Crystal & Case & Method & Remark & Result \\
\hline
Be-substituted wurtzite ZnO (8.33% cation-site substitution) & (0001) layer under equibiaxial strain of -2%, one Zn44Be4O48 special quasi-random cell, domain-wall-free polarity inversion through the h-BN-like layered structure & HSE06 on r2SCAN+rVV10 geometries & not checked against measurements & transition-state energy for polarization switching, relative to the initial polar state 329.3 meV per formula unit \\
polar orthorhombic (Pca21) ZrO2 & biaxial strain +3% in the (011) film plane, domain-wall-free switching along the path that swaps polar and spacer layers & DFT (LDA) & not checked against measurements & transition-state energy for polarization switching, relative to the initial polar state 44.6 meV per formula unit; half the switched polarization along c 49.0 μC/cm² \\
w-Al0.75Sc0.25N with 2.08% P on the anion sublattice & zero stress, single Al36Sc12PN47 SQS, homogeneous polarization switching via the nonpolar h-BN-like phase & DFT (r2SCAN) & not checked against measurements & transition-state energy for polarization switching, relative to the initial polar state 163.1 meV per formula unit; ΔE between final and initial polarization states, E_final − E_initial, with dopants kept on their original sites 14.2 meV per formula unit; half the switched polarization along c 113.6 μC/cm² \\
oxygen-doped wurtzite AlN (6.25% of the anion sites) with 2.08% compensating cation vacancies & (0001) film at -2% biaxial strain, Al47N45O3 cell, lowest unconstrained path found for polarization reversal in 48 formula units & HSE06 on r2SCAN+rVV10 geometries & not checked against measurements & transition-state energy for polarization switching, relative to the initial polar state 88.1 meV per formula unit \\
cation-codoped polar orthorhombic ZrO2 containing Al (6.25% of cation sites) and Ta (6.25% of cation sites) & (001) film, -2% biaxial strain, Zr28Al2Ta2O64 SQS cell, homogeneous polarization switching via Pbcm with O crossing the cation planes & r2SCAN+rVV10 & not checked against measurements & transition-state energy for polarization switching, relative to the initial polar state 108.8 meV per formula unit; ΔE between final and initial polarization states, E_final − E_initial, with dopants kept on their original sites 0.9 meV per formula unit; half the switched polarization along c 69.8 μC/cm² \\
cation-codoped polar orthorhombic ZrO2 containing Sr (3.12% of cation sites) and W (3.12% of cation sites) & fully relaxed, one Zr30SrWO64 SQS, uniform switching through the tetragonal P4_2/nmc structure & HSE06 on r2SCAN+rVV10 geometries & not checked against measurements & transition-state energy for polarization switching, relative to the initial polar state 30.5 meV per formula unit \\
cation-codoped polar orthorhombic HfO2 containing Al (6.25% of cation sites) and V (6.25% of cation sites) & zero external stress, one special quasi-random Hf28Al2V2O64 cell, domain-wall-free switching with interchange of the spacer and polar layers & DFT (r2SCAN) & not checked against measurements & transition-state energy for polarization switching, relative to the initial polar state 5.3 meV per formula unit; ΔE between final and initial polarization states, E_final − E_initial, with dopants kept on their original sites -8.8 meV per formula unit; half the switched polarization along c 31.6 μC/cm² \\
polar orthorhombic (Pca21) ZrO2 with N on 1.56% of the anion sites and H on 1.56% of the anion sites & no applied stress, Zr32O62NH supercell, polarization reversed uniformly by way of the tetragonal phase & HSE06 on r2SCAN+rVV10 geometries & not checked against measurements & transition-state energy for polarization switching, relative to the initial polar state 38.7 meV per formula unit \\
polar orthorhombic (Pca21) HfO2 with Sr on 6.25% of the cation sites and compensating vacancies on 3.12% of the O sites & (111) film at +2% biaxial strain, one quasi-random Hf30Sr2O62 cell, uniform polarization reversal with oxygen crossing the cation planes, through Pbcm & DFT-PBEsol & not checked against measurements; the polar phase is strongly distorted & transition-state energy for polarization switching, relative to the initial polar state 153.7 meV per formula unit; ΔE between final and initial polarization states, E_final − E_initial, with dopants kept on their original sites 4.6 meV per formula unit; half the switched polarization along c 72.1 μC/cm² \\
wurtzite GaN with 8.33% Zn and 8.33% Ti on the cation sublattice & (0001) layer under equibiaxial strain of -2%, one Ga40Zn4Ti4N48 special quasi-random cell, domain-wall-free polarity inversion through the h-BN-like layered structure & HSE06 on r2SCAN+rVV10 geometries & not checked against measurements & transition-state energy for polarization switching, relative to the initial polar state 578.3 meV per formula unit \\
wurtzite GaN with 12.5% Sr and 12.5% Hf on the cation sublattice & zero stress, single Ga36Sr6Hf6N48 SQS, lowest-energy unconstrained switching path found, 48 f.u. reversed & r2SCAN+rVV10 & not checked against measurements & transition-state energy for polarization switching, relative to the initial polar state 65.9 meV per formula unit \\
cation-codoped polar orthorhombic ZrO2 containing Ba (3.12% of cation sites) and W (3.12% of cation sites) & zero stress, single Zr30BaWO64 SQS, lowest-energy unconstrained switching path found, 32 f.u. reversed & DFT (r2SCAN) & not checked against measurements & transition-state energy for polarization switching, relative to the initial polar state 10.9 meV per formula unit \\